First-principles data

α-quartz silicon dioxide, Zr_Si–Al_Si pair, total magnetization (μB): 2 for q = +1, 1 for q = 0, metastable minimum for q = +1 by HISS (remark: the same atoms are lower as another defect; a real capture probably passes through an excited state; such barriers missed their lab check, and real ones can be far lower) → classical capture barrier from the configuration-coordinate curves (hole capture at charge 0) 0.13 eV
transformation of S(O)₂(OH)(OOH) plus SiH(GeH₃)₃ into H₂SO₄ plus Si(OH)(GeH₃)₃ under aqueous conditions, non-ionized species at 1 mol·L⁻¹ in pure water, solvent not modeled explicitly by ωB97M-V/SMD//B3LYP-D4 (remark: checked against only a few measurements) → Gibbs energy of reaction at 25 °C -419.1 kJ/mol, electronic energy of reaction -423.9 kJ/mol
oxidation in aqueous solution of the Si-Si bond in SiHF-Si on an edge of a ten-silicon-atom cage capped with H, mimicking a (100) face, by H₂O₂ together with F⁻ ions, 3 extra waters included explicitly, relative to the preassociated etchant at 1 M, multistep oxidation path by LC-ωPBE-D3(BJ)/SMD//B3LYP-D4 (remark: this method missed its lab check) → Gibbs energy of the reactant complex relative to the separated reactants (25 °C) 17.7 kJ/mol, Gibbs energy of the first intermediate relative to the separated reactants (adduct, 25 °C) 20.8 kJ/mol, Gibbs energy of the second transition state relative to the separated reactants (2 H transfers, 25 °C) 27.6 kJ/mol, Gibbs energy of the second intermediate relative to the separated reactants (adduct, 25 °C) 18.9 kJ/mol, Gibbs energy of the third transition state relative to the separated reactants (2 Si-O bonds form, Si-Si breaks and O-O breaks, 25 °C) 89.9 kJ/mol, Gibbs energy of the product complex relative to the separated reactants (25 °C) -491.1 kJ/mol
amorphous InGaZnO₄ with a surface OH density of 6.9 nm⁻², reaction OH* + NH3 → NH2* + H2O (surface group's replacement), simulation cell of area 1.16 nm² by transition-state theory on r²SCAN+rVV10 (remark: not checked against measurements; a higher saddle may lie on the way; one patch of a glass that a learned potential made; the barrier may be largely the molecule's release from another site; the products lie above the transition state) → log10 of the rate constant of crossing the barrier in s⁻¹ (from the adsorbed state, 400 °C) 6.5
gas-phase dissociative ionization e⁻ + SiCpMe3 → SiCpMe2⁺ + CH3 + 2 e⁻ by CCSD(T)//ωB97X-D3(BJ) (remark: not checked against measurements) → thermochemical threshold energy at 0 K 9.49 eV
2H-MoS2 (P63/mmc), F on S's site next to N on S's site, 2H polytype, at the measured lattice, charge 0, C3v symmetry, local vibrational mode: the highest of 3 by DFT-r2SCAN → isotope shift of the harmonic wavenumber (¹⁵N in place of ¹⁴N at the defect's N) -16.4 cm-1
a-Ga₂O₃, reaction Ga-O + HCl → Ga-Cl + H-O of one molecule with one Ga-O bond, adsorbate-free starting structure, one typical 1.85 Å bond, first shell of the target Ga: 4 O, of the leaving O: 3 Ga at 113° and 130° to the bond by r²SCAN+rVV10 (remark: a learned potential made the glass) → Bader charge of the attacked Ga 1.92 e, Bader charge of the leaving O -1.29 e
4H-silicon carbide, Ga_Si–Cl_C pair, 4H polytype, charge -1, spin 1/2, on the hexagonal site of C and the hexagonal site of Si, about C1 symmetry, nucleus: Si with 4 C at 1.88 to 1.89 Å and 1 Si at 2.64 Å, 2.64 Å from the atom with the most spin by DD-PBE0 on HSE06 geometries (remark: the isotropic part lacks core polarization) → isotropic ²⁹Si hyperfine coupling a -32.3 MHz, axial ²⁹Si hyperfine coupling b (A∥ = a + 2b) -1.20 MHz
unsaturated bond on a Si atom bonded to three C atoms, close to the interface of Al₂O₃ on 4H-SiC(0001), 0.8 Å into the 4H-SiC from interface 1, the Si face, (0001), of 4H-SiC against Al2O3, total charge 0, reaction: Si• + HCl → Si-Cl + H by RPBE (remark: one path at one site in one model; the start was held apart, and is no minimum; the path dips below its end; not checked against measurements) → reaction energy (final less initial state) -0.60 eV
amorphous In-Ga oxide (In:Ga = 1:1), In atom (bonded to 4 O; 3.32 Å from the defect) at an O vacancy with one H 2.1 Å away (charge -1; as H on metal; the missing O was bonded to 1 In and 2 Ga; the metals nearest to the vacant site are Ga at 1.4 Å, In at 1.7 Å, Ga at 2.5 Å, Ga at 3.4 Å and Ga at 3.4 Å) by DFT-r2SCAN (remark: not checked against measurements; a learned potential made the glass; the structure isn't a minimum in HSE06; metals trap two of the electrons, and in HSE06 such forms are almost never as stable as charge +1; without the cell's charged background, about 0.2 eV higher per unit of positive charge; with the core hole its sign may differ) → initial-state In 1s binding-energy shift (relative to its element's mean in the defect-free film) 0.57 eV, initial-state In 1s binding-energy shift (relative to the same atom without the defect) -0.17 eV
chlorine loss from adsorbed SiCl₂F₂ (SiCl₂F₂* → SiClF₂* + Cl*) on the Ni/Si-terminated NiSi(010) slab with bulk axes b < a < c by harmonic transition-state theory on optB88-vdW//rev-vdW-DF2 (remark: the same calculation in rev-vdW-DF2 missed its lab check on barriers) → log10 of the forward rate constant in s⁻¹ (200 °C) 7.5, log10 of the forward rate constant in s⁻¹ (300 °C) 8.3, log10 of the forward rate constant in s⁻¹ (400 °C) 8.9, log10 of the backward rate constant in s⁻¹ (300 °C, per site at unit coverages) -0.4, log10 of the reaction probability per collision from the gas (300 °C) -4.5
ZnEt2 adsorbed on bare tetragonal W2N(001), of the β-Mo2N type, molecular adsorbate, areal density 0.68 nm⁻² by r²SCAN+rVV10 (remark: the surface is metastable, as it has a lower form; at best metastable, as a reacted form is lower in r2SCAN+rVV10) → shortest bond from adsorbate Zn to surface W 2.65 Å, shortest bond from adsorbate C to surface W 2.54 Å, shortest bond from adsorbate H to surface W 2.23 Å, largest change in Zn-C bond length on adsorption 0.140 Å, largest change in C-H bond length on adsorption 0.017 Å
amorphous In-Ga-Zn oxide (In:Ga:Zn = 3:1:1), O atom (bonded to 3 In and 1 Zn; 2.70 Å from the defect) at an O vacancy (charge 0; the missing O was bonded to 3 In; nearest metals In at 1.7 Å, In at 1.9 Å, In at 2.0 Å, In at 3.6 Å and Zn at 3.7 Å) by HSE06 on r²SCAN geometries (remark: such values missed their lab check; a learned potential made the glass) → quadrupole coupling C_Q of ¹⁷O 4.45 MHz
gaseous Co(OMe)2, name: dimethoxocobalt by binary-encounter-Bethe (BEB) theory on G0W0 levels//ωB97X-D3(BJ) (remark: not checked against measurements) → electron-impact ionization rate coefficient (Maxwellian electrons, kT = 2 eV) 3.1e-16 m³/s, electron-impact ionization rate coefficient (Maxwellian electrons, kT = 3 eV) 2.5e-15 m³/s, electron-impact ionization rate coefficient (Maxwellian electrons, kT = 5 eV) 1.6e-14 m³/s, electron-impact ionization rate coefficient (Maxwellian electrons, kT = 10 eV) 8.6e-14 m³/s
complex of one nitrogen vacancy and 2 hydrogen atoms near the interface of Si₃N₄ on the polar surfaces of GaN, interface 2 between GaN (N face, (0001̄)) and amorphous Si₃N₄, 1.4 Å into the Si₃N₄ by HISS (remark: one site in one model; a metastable level in HSE06; the passivant doesn't stay bonded at the defect; the same calculation in HSE06 missed its lab check) → transition level above valence band of GaN (+3/+2) 3.80 eV
elementary step MoF₅(ads) + Si(ads) → MoF₄(ads) + SiF(ads) on Si-terminated tetragonal MoSi₂(112) at a precoverage of 16.9 Si nm⁻², A = 1.24 nm² by harmonic transition-state theory on rev-vdW-DF2 (remark: this method missed its lab check on clean surfaces' barriers; the surface itself rearranges; the layer rearranges into a lower form than its reference; an adsorbed state may be short-lived; a ligand has nearly left the adsorbed molecule; the layer has a lower arrangement that the search missed; may be too fast, as any rise to the separated fragments isn't counted) → log10 of the forward rate constant in s⁻¹ (200 °C, per site at unit coverages) 6.2, log10 of the forward rate constant in s⁻¹ (300 °C, per site at unit coverages) 7.2, log10 of the forward rate constant in s⁻¹ (400 °C, per site at unit coverages) 8.0
adsorbed TaBr₅ on the Al-terminated (110) surface of Al₃Ta at a preadsorbed Al coverage of 17.2 atoms nm⁻², A = 1.4 nm² by r²SCAN+rVV10//rev-vdW-DF2 (remark: the same calculation in rev-vdW-DF2 missed its lab check on clean surfaces) → adsorption energy (negative if bound) -1.20 eV, change in adsorption energy from the clean surface (positive if weaker) 1.44 eV
gaseous ZrClI3 by ωB97X-D3(BJ) → dipole moment 0.46 D
amorphous In-Ga-Zn oxide (In:Ga:Zn = 10:1:1), O atom (bonded to 3 In and 1 Zn; 3.30 Å from the defect) at interstitial H (charge +1; as a hydroxyl; nearest metals Zn at 2.5 Å, In at 2.7 Å, In at 2.8 Å, In at 2.8 Å and In at 3.4 Å) by HSE06 on r²SCAN geometries (remark: such values missed their lab check; a learned potential made the glass) → quadrupole coupling C_Q of ¹⁷O 2.49 MHz
(101̄4)-oriented NiCl₂ surface, ligand transfer Cl* + HBr → Br* + HCl, which hands Br to a top Ni atom (originally bonded to 5 Cl), cell area 1.44 nm² by RPBE//r²SCAN+rVV10 (remark: r2SCAN+rVV10 missed its lab check on barriers; includes a rearrangement after desorption; the saddle may be that of another motion) → overall barrier (largest rise from any state to a later one, desorption included) 1.27 eV
Ta4N5 (I4/m), dissolved Li, rich limits set by the pure elements or spontaneous vacancies, ignoring other compounds by DFT-r2SCAN (remark: not checked against measurements; this route is in doubt) → equilibrium activation energy of diffusion as an interstitial, from its most stable site (Ta-rich) 5.32 eV, equilibrium activation energy of diffusion as an interstitial, from its most stable site (N-rich) 6.18 eV
gas-phase dissociation BMe2(Me-amd) → BMe2 + Me-amd, Me-amd: N,N'-dimethylacetamidinato by B2GP-PLYP-D3(BJ)//ωB97X-D3(BJ) (remark: not checked against measurements) → bond dissociation energy at 0 K 5.18 eV
an isolated pair of neutral Lu and Ta atoms, lowest electronic state found, positive if the Ta end is positive by scalar-relativistic r²SCAN → dipole moment (0.9 Å apart) -0.01 D, dipole moment (1 Å apart) 0.05 D, dipole moment (1.1 Å apart) 0.06 D, dipole moment (1.2 Å apart) -0.02 D, dipole moment (1.3 Å apart) -0.17 D, dipole moment (1.4 Å apart) -0.32 D
reaction Ni(CH2CHCH2)(Cp)* → Ni(CH2CCH2)(Cp)* + H* on Si-terminated NiSi2(111) precovered with 5.2 CH3 per nm², A = 1.15 nm² by optB88-vdW//rev-vdW-DF2 (remark: the same calculation in rev-vdW-DF2 missed its lab check on clean surfaces' barriers; DFT didn't follow the whole path; the clean surface's value is doubtful) → energy of the transition state less that on the clean surface, both relative to the gas 1.77 eV
bare tetragonal SrTiO3(001), SrO-ended, ordered monolayer of the alcohol C10H5F17O (R-OH → RO* + H*, R = 1H,1H,2H,2H-perfluorodecyl, H* on a surface anion), 1.65 × 10¹⁴ molecules/cm², 1 per cell by BEEF-vdW on rev-vdW-DF2 geometries (remark: not checked against measurements) → reaction energy per molecule (from the uncoated surface and the gas, negative if favourable) -2.24 eV
cation-anion co-doped m-Hf₀.₅Zr₀.₅O₂ (P21/c), La on 3.12% of cation sites, H on 1.56% of anion sites, stress-free, Zr₁₆Hf₁₅LaO₆₃H SQS supercell, one configuration by r²SCAN+rVV10 (remark: not checked against measurements) → mean optical permittivity 4.75
ZrF₄ (β polymorph), (100) surface, reaction Zr(dmae)2* + F* + Hdmae(g) → Zr(dmae)3* + HF(g) (dmae = 2-dimethylaminoethoxide) at a top Zr atom (originally bonded to 6 F), cell area 1.54 nm² by ωB97M-V//r²SCAN+rVV10 (remark: not checked against measurements; a state may be metastable) → reaction energy of the ligand's uptake 0.12 eV
Ge at the coincidence interface of Mo(110) with N-terminated TiN(111), one solute atom per 0.98 nm², matched at 14:13 surface cells, rotated by 0.8°, TiN strained by 0.2% and -2.7% by RPBE (remark: the same calculation in r2SCAN missed its lab check; an idealized interface, with no sites tried inside the TiN; the fracture surfaces are metastable) → Rice-Wang change in the work of separation per solute atom (negative if embrittling) (solute on the Mo fracture surface) -1.70 eV
gas-phase conversion of W(CH₃O)₂F₄ to W(CH₃O)₃F₃ via protonolysis by CH₃OH with release of HF by ωB97X-D3(BJ) → W-O distance (new bond in the first product) 1.85 Å, W-O Mayer bond order (new bond in the first product) 1.21, Hirshfeld charge on the W in the first product 0.88 e, H-F distance (new bond in the second product) 0.93 Å, H-F Mayer bond order (new bond in the second product) 0.97
β-Si₃N₄(0001) with 6.0 NH₂/nm² and 6.0 NH/nm², band of the Si-N stretch of NH bonded to Hf and Si (mixed with the rock of NH2 bonded to Si; one mode per cell) at the reacting site after the step N-H* + HfCp(NMe2)3 → N-Hf(C5H5)(NMe2)2* + HNMe2, simulation cell of 1.5 nm² by DFT-PBEsol (remark: the product may have lower forms) → mean length of the stretching bonds 1.736 Å
amorphous In2O3, O atom (bonded to 4 In; 3.49 Å from the defect) at interstitial H (charge -1; as H on metal; nearest metals In at 1.9 Å, In at 2.8 Å, In at 2.8 Å, In at 3.1 Å and In at 3.5 Å) by DFT-r2SCAN (remark: not checked against measurements; a learned potential made the glass; usually not the lowest form at this charge; without the cell's charged background, about 0.2 eV higher per unit of positive charge; with the core hole its sign may differ) → initial-state O 1s binding-energy shift (relative to its element's mean in the defect-free film) 0.18 eV, initial-state O 1s binding-energy shift (relative to the same atom without the defect) -0.05 eV
aqueous cleavage of the Si-C bond of SiF3-CH2SiH3 (a cluster model of SiC or SiCO) by HF with H3O⁺, microsolvated by 3 additional H2O, c(preassociated etchant) = 1 mol/L, associative path by ωB97M-V/C-PCM//B3LYP-D4 (remark: this method missed its lab check; the change with temperature is unreliable) → log10 of the Eyring rate per bond in s⁻¹ (80 °C, 1 mol/L of preassociated etchant) -13.2